Calculated properties

According to r2SCAN+rVV10, the (100) surface plane of Ba₃SiS₅ (Pnma, orthorhombic) (Ba-terminated, with S and 2 S beneath, from the bulk band edges) has a conduction band minimum below the vacuum level of 1.19 eV.
According to r2SCAN, the (101) surface plane of Sr₃Al₂N₄ (Pnna, orthorhombic) (Sr-terminated, with Sr and N beneath, from the bulk band edges) has a conduction band minimum below the vacuum level of -0.25 eV.
At the HSE06 level, the (001) surface plane of Ba₄Zr₃TiO₁₂ (P4/mmm, tetragonal) (BaO-terminated, with TiO₂ beneath, from the bulk band edges) shows a conduction band minimum below the vacuum level of 0.75 eV.
According to r2SCAN+U, the (110) surface of CaNiCoF6 (P42nm) (ending in 2 F over F, from the bulk band edges) has a conduction band minimum below the vacuum level of 3.26 eV.
At the HSE06 level, the (001) surface plane of In₂TiO₅ (Pnma, orthorhombic) (O-terminated, with O and Ti beneath, from the bulk band edges) shows a conduction band minimum below the vacuum level of 4.83 eV.
According to HSE06, the (101) surface plane of La₇GdO₁₂ (I2₁2₁2₁, orthorhombic) (LaO₂-terminated, with La₃O₃ beneath, from the bulk band edges) has a conduction band minimum below the vacuum level of 0.11 eV.
According to HSE06, the (130) surface plane of BaLaAgTe₃ (Cmcm, orthorhombic) (Ag-terminated, with BaTe beneath, from the bulk band edges) has a conduction band minimum below the vacuum level of 3.00 eV.
At the HSE06 level, the (110) surface plane of ordered Ge₀.₅Si₀.₅S₂ (I4̄, tetragonal) (Ge-terminated, with S beneath, from the bulk band edges) shows a conduction band minimum below the vacuum level of 2.97 eV.
At the HSE06 level, the (1̄11) surface plane of C₁₂H₁₂Br₃N₂Sb (P1̄, triclinic) (terminated by H (out of CH₂), with H, half a plane of H, half a plane of H, CH (out of CH₂) and C beneath, from the bulk band edges) shows a conduction band minimum below the vacuum level of 2.44 eV.
At the HSE06 level, the (102̄) surface plane of Y₂OS₂ (P2₁/c, monoclinic) (S-terminated, with Y beneath, from the bulk band edges) shows a conduction band minimum below the vacuum level of 2.59 eV.
At the HSE06 level, the (111) surface plane of FeSbO₄ (Cmmm, orthorhombic) (terminated by 2 O, with FeSb beneath, from the bulk band edges) shows a conduction band minimum below the vacuum level of 5.11 eV.
According to HSE06, the (001) surface plane of chalcopyrite ZnSnAs₂ (I4̄2d, tetragonal) (terminated by half a plane of As, with ZnSn beneath, from the bulk band edges) has a conduction band minimum below the vacuum level of 4.47 eV.
According to HSE06, the (011) surface of ScVPt2Sn2 (Pmn21) (ending in Sc over Pt, from the bulk band edges) has a conduction band minimum below the vacuum level of 3.24 eV.
According to r2SCAN, the (11-20) surface of In2TeO6 (P321) (ending in In over 4 O, from the bulk band edges) has a conduction band minimum below the vacuum level of 4.90 eV.
According to HSE06, the (100) surface plane of BaVOF₄ (Fdd2, orthorhombic) (terminated by OF (out of OF₃), with 2 F (out of OF₃) and Ba₂V₂F₂ beneath, from the bulk band edges) has a conduction band minimum below the vacuum level of 3.30 eV.
At the HSE06 level, the (110) surface plane of MgCdZn₂O₄ (I4̄2m, tetragonal) (O-terminated, with 2 Zn beneath, from the bulk band edges) shows a conduction band minimum below the vacuum level of 4.73 eV.
According to r2SCAN+rVV10, the (101̄1) surface plane of Na₃InCl₆ (P3̄1c, trigonal) (Cl-terminated, with Na beneath, from the bulk band edges) has a conduction band minimum below the vacuum level of 3.03 eV.
At the HSE06 level, the (0001) surface plane of HgGa₄P₄Se (R3m, rhombohedral) (terminated by half a plane of Hg, with P beneath, from the bulk band edges) shows a conduction band minimum below the vacuum level of 2.79 eV.
According to r2SCAN+U, the (111) surface plane of MnPO₄·H₂O (C2/c, monoclinic) (O-terminated, with O beneath, from the bulk band edges) has a conduction band minimum below the vacuum level of 5.88 eV.
At the r2SCAN+rVV10 level, the (0001) surface plane of CaAl2Si2-type BaCd₂As₂ (P3̄m1, trigonal) (Cd-terminated, with As beneath, from the bulk band edges) shows a conduction band minimum below the vacuum level of 3.66 eV.
At the r2SCAN level, the (001) surface of NbN (I41md) (ending in Nb over N, from the bulk band edges) shows a conduction band minimum below the vacuum level of 4.66 eV.
At the r2SCAN level, the (110) surface plane of stannite-type Cu₂FeSnSe₄ (FeSnSe₂-terminated, with Se beneath, from the bulk band edges) shows a conduction band minimum below the vacuum level of 5.08 eV.
According to r2SCAN, the (100) surface plane of Ba₂UO₂(PO₄)₂ (C2/m, monoclinic) (O-terminated, with Ba beneath, from the bulk band edges) has a conduction band minimum below the vacuum level of 4.53 eV.
According to r2SCAN+rVV10, the (101) surface plane of AgCuAl₂Te₄ (I4̄, tetragonal) (Cu-terminated, with Te beneath, from the bulk band edges) has a conduction band minimum below the vacuum level of 3.51 eV.
According to HSE06, the (101̄0) surface plane of La₃MnFeS₇ (P6₃, hexagonal) (S-terminated, with S and La beneath, from the bulk band edges) has a conduction band minimum below the vacuum level of 3.91 eV.
At the r2SCAN level, the (001) surface of BaY2ZnO5 (Pnma) (ending in BaO over Y, from the bulk band edges) shows a conduction band minimum below the vacuum level of 0.20 eV.
According to r2SCAN+U, the (100) surface plane of InMoO₄ (Cmmm, orthorhombic) (O-terminated, with InMoO₂ beneath, from the bulk band edges) has a conduction band minimum below the vacuum level of 5.36 eV.
At the HSE06 level, the (100) surface plane of WSb₂O₆ (P1̄, triclinic) (O-terminated, with Sb beneath, from the bulk band edges) shows a conduction band minimum below the vacuum level of 4.61 eV.
According to r2SCAN, the (110) surface plane of Ba₂YbSbO₆ (Fm3̄m, cubic) (terminated by 2 O, with Ba₂YbSbO₂ beneath, from the bulk band edges) has a conduction band minimum below the vacuum level of 4.92 eV.
At the HSE06 level, the (0001) surface plane of BaAl₂Sb₂O₇ (R32, rhombohedral) (terminated by half a plane of Ba, with 3 O beneath, from the bulk band edges) shows a conduction band minimum below the vacuum level of 0.97 eV.
At the HSE06 level, the (0001) surface plane of MnSiF₆ (R3̄, rhombohedral) (terminated by half a plane of Mn, with 3 F beneath, from the bulk band edges) shows a conduction band minimum below the vacuum level of 2.52 eV.
According to r2SCAN, the (001) surface plane of Sr₂AgIrO₆ (P1̄, triclinic) (Sr₂O₂-terminated, with O and AgIrO₂ beneath, from the bulk band edges) has a conduction band minimum below the vacuum level of 3.12 eV.